Simulation summary

Crystal  Space group  Case  Method  Fractional contribution of the defect's phosphorus atom to the kinetic energy of the mode  Kinetic energy fraction of the mode localized on a Ca neighbor at 2.59 Å from the defect P  Kinetic energy fraction of the mode localised on the largest contributor of the 3 Ga neighbours at 2.21 Å from the defect P  Fraction of the mode's kinetic energy on a Ga atom 2.21 Å from the defect's P atom (2nd largest fraction among 3 such atoms)  3rd highest kinetic energy distribution (KED) fraction among the 3 gallium atoms 2.21 Å from the defect's phosphorus  Vibration angle of the defect's P atom with respect to the c-axis [degrees]
wurtzite GaN  P63mc  Ca on Ga's site next to P on N's site, charge 0, C3v symmetry, local vibrational mode: the 2nd highest of 2, mainly a stretch of Ca-P, in a phonon gap  DFT (r2SCAN)  0.58  0.24  0.04  0.04  0.04  0